Calculated properties

Task: estimate the r²SCAN+U result for grattarolaite (Fe₃O₃(PO₄)).
Answer: net moment per magnetic atom from an unconstrained noncollinear calculation 0.00 μB

Task: estimate the r2SCAN meta-GGA result for Sr2ScRuO6 (P21/c).
Answer: net moment per magnetic atom from an unconstrained noncollinear calculation 0.00 μB

Task: estimate the r²SCAN+U+rVV10 result for MnFe₆In₄AlO₁₈ (P1, #1).
Answer: net moment per magnetic atom from an unconstrained noncollinear calculation 0.00 μB

Task: estimate the r2SCAN meta-GGA result for Fe₃GaN₄ (I4̄2m, #121).
Answer: net moment per magnetic atom from an unconstrained noncollinear calculation 0.00 μB